DFT results

compound & space group & case & functional & computed band gap [eV] & experiment \\
\hline
CaNiScO4 & P21/c & - & HSE & 2.83 & - \\
post-aragonite BaCO$_{3}$ & - & - & DD-r²SCANH with spin-orbit coupling & 8.40 & - \\
Li$_{2}$NiSi$_{2}$ & P-3m1 & - & r²SCAN & 0.00 & - \\
Y$_{2}$VMoO$_{6}$ & R3 & - & r²SCAN+U & 1.61 & - \\
NiBSb$_{2}$ & P-4m2 & - & r²SCAN+rVV10 & 0.00 & - \\
YSi$_{2}$N$_{3}$ & Amm2 & - & r²SCAN & 1.42 & - \\
Cs$_{5}$Li$_{3}$Al$_{6}$TiF$_{30}$ & Cm & start: r²SCAN & GW (G₀W₀@r²SCAN) & 10.04 & - \\
Na2Si2O5·10H2O & C2 & - & HSE & 6.44 & - \\
MgFeAlTe$_{4}$ & P3m1 & - & r²SCAN & 0.34 & - \\
YCuOSe & P4/nmm & - & HSE & 2.43 & optical gap 2.58 eV (tetragonal, powder, direct, diffuse reflection) \\
Y2Si3O3N4 & P-421m & - & HSE & 4.10 & - \\
CsBH$_{4}$ & F-43m & - & HSE & 6.91 & - \\